We ran r²SCAN on IrSnTe (P21/c) (biaxially strained by -1.5% in the (001) plane) and found that its volume is 22.2 Å³/atom.

When Al4P2BiSb (P-4m2) is calculated with GGA-PBEsol (remark: without LO-TO splitting), the top optical phonon is 404 cm-1.